DFT results

A surface Hf atom (bonded to 6 O and H; 1.4 Å below the adsorbate-free surface's top heavy atom) beside intact adsorbed SiH3(NiPr2) on bare m-HfO2(-111) surface (coverage 0.76 × 10¹⁴ cm⁻²) was studied in r²SCAN ΔSCF on r²SCAN+rVV10 geometries (remark: its lab check passed, but had no case like this; its calibration, in a metal, may not carry over; at best metastable, as a reacted form is lower; less sure for a transition metal in a compound), where its Hf 4f7/2 binding energy (referenced to the vacuum level of the adsorbate-free surface, calibrated to one measured line) equals 21.55 eV.